Calculated properties

Calculations on TaOBr3 (Aem2) with r2SCAN+D3(BJ) yield a hole conductivity effective mass (directional harmonic mean) of 2.052 mₑ. With MS1, we obtain for SrCaTeO5 (Cm) a hole conductivity effective mass (directional harmonic mean) of 3.320 mₑ. With DFT-r2SCAN, we obtain for SbAlO3 (R3m) a hole conductivity effective mass (directional harmonic mean) of 1.298 mₑ and a median optical excitation energy of 7.370 eV. With DFT-PBEsol, we obtain for Hg2Ag3CuSi2S8 (P1) (at 1.5 gigapascals) a hole conductivity effective mass (directional harmonic mean) of 0.505 mₑ. With r2SCAN+D3(BJ)-ATM, we obtain for C10H8As3O6V (C2) (remark: doubtful) a hole conductivity effective mass (directional harmonic mean) of 4.254 mₑ. Calculations on Pb2GeI6 (R-3m) with DFT (LDA) yield a hole conductivity effective mass (directional harmonic mean) of 0.783 mₑ. With mTASK, we obtain for CSe2 (Cmce) a hole conductivity effective mass (directional harmonic mean) of 1.409 mₑ. With DFT (LDA), we obtain for C10H22 (P-1) a hole conductivity effective mass (directional harmonic mean) of 2.447 mₑ. With SCC-DFTB+LJ (tight binding), we obtain for C26H34N4 (P-1) (at 3 GPa) (remark: doubtful) a hole conductivity effective mass (directional harmonic mean) of 4.064 mₑ. With DFT-r2SCAN, we obtain for NaLi2Ba3SbBi2 (Cm) a hole conductivity effective mass (directional harmonic mean) of 0.222 mₑ. With DFT-PBEsol, we obtain for ordered Rb0.5Li0.5HBrCl (P1) (remark: doubtful: it relaxed to a cell whose proportions differ from the given one's by over 8%) a hole conductivity effective mass (directional harmonic mean) of 1.336 mₑ and a relative energy vs. the C2 ordering with 67% heteroatomic pairs of 1.594 meV per atom. Calculations on CaB2O3F2 (P31m) (using the SrB2O3F2 cell parameters) with EV93 (remark: doubtful) yield a hole conductivity effective mass (directional harmonic mean) of 1.860 mₑ. Calculations on La2BaO4 (Cmcm) with DFT-r2SCAN (remark: doubtful) yield a hole conductivity effective mass (directional harmonic mean) of 1.758 mₑ. Calculations on VTaO5 (Pmc2_1) (+1.5% equibiaxial strain in (001)) with LAK (remark: doubtful) yield a hole conductivity effective mass (directional harmonic mean) of 5.822 mₑ. Calculations on In3ScS6 (R-3) with DFT-r2SCAN yield a hole conductivity effective mass (directional harmonic mean) of 0.955 mₑ. Calculations on RbCaRhF6 (F-43m) with DFT-PBEsol (remark: doubtful) yield a hole conductivity effective mass (directional harmonic mean) of 4.708 mₑ. Calculations on Na2PtF6 (P-3m1) with rev-vdW-DF2 yield a hole conductivity effective mass (directional harmonic mean) of 3.410 mₑ. With DFT (LDA), we obtain for ZnPb4SeTe4 (I4/mmm) a hole conductivity effective mass (directional harmonic mean) of 0.183 mₑ. Calculations on C16H14IN3S2 (P1) with r2SCAN+D3(BJ) (remark: doubtful) yield a hole conductivity effective mass (directional harmonic mean) of 8.233 mₑ. With GAM, we obtain for SeO2 (Pmc2_1) (+1% equibiaxial strain in (010)) a hole conductivity effective mass (directional harmonic mean) of 1.943 mₑ and a median optical excitation energy of 6.908 eV. With DFT-r2SCAN, we obtain for Al7PSb6 (I-4m2) a hole conductivity effective mass (directional harmonic mean) of 0.224 mₑ, a G_VRH of 34.30 GPa, a Hill Young's modulus EH of 86.26 GPa, an elastic modulus C11 of 111.5 GPa and an elastic modulus C12 of 23.77 GPa. Calculations on V2TiBaO8 (P-3m1) with WC (remark: doubtful) yield a hole conductivity effective mass (directional harmonic mean) of 2.109 mₑ. With rev-vdW-DF2, we obtain for C12H12Cl4N2Ni (P-1) (using the C12H12Cl4N2Pd cell parameters) (remark: doubtful) a hole conductivity effective mass (directional harmonic mean) of 3.808 mₑ. With DFT-PBEsol, we obtain for ordered Mg0.6Hg0.4Se (I-4m2) (+1.5% equibiaxial strain in (001)) a hole conductivity effective mass (directional harmonic mean) of 0.277 mₑ, a strain energy of 1.397 meV per atom and a direction-averaged in-plane stress σip (positive for tension) of 0.546 GPa. Calculations on Rb2CdPb (Cmcm) with DFT-r2SCAN (remark: doubtful: the gap is so narrow that the bands may be inverted) yield a hole conductivity effective mass (directional harmonic mean) of 0.846 mₑ. With DFT-PBEsol, we obtain for ZnCd5MgTe7 (R3m) (uniaxially strained by +2% along [11-20], zero transverse strain) a hole conductivity effective mass (directional harmonic mean) of 0.203 mₑ, a strain energy of 2.277 meV per atom and a uniaxial stress (+ tensile, − compressive) of 1.234 GPa. With GAM, we obtain for Al3ScS4F4 (P3m1) (using the Al3GaS4F4 cell parameters) (remark: doubtful) a hole conductivity effective mass (directional harmonic mean) of 3.212 mₑ. Calculations on ordered Mg0.5Hg0.25Zn0.25Se0.75S0.25 (Cm) (at 3 gigapascals) with DFT-PBEsol yield a hole conductivity effective mass (directional harmonic mean) of 0.320 mₑ. With AM05, we obtain for Mg3SSe2 (P3m1) a hole conductivity effective mass (directional harmonic mean) of 0.745 mₑ. Calculations on In2O6BrCl (R3m) with mTASK yield a hole conductivity effective mass (directional harmonic mean) of 3.148 mₑ. Calculations on UCs2O2Cl4 (C2/m) (+2.25% equibiaxial strain in (001)) with DFT-PBEsol (remark: doubtful) yield a hole conductivity effective mass (directional harmonic mean) of 7.243 mₑ. With DFT-PBEsol, we obtain for Y2Ge2O7 (C2/c) (remark: doubtful) a hole conductivity effective mass (directional harmonic mean) of 2.162 mₑ.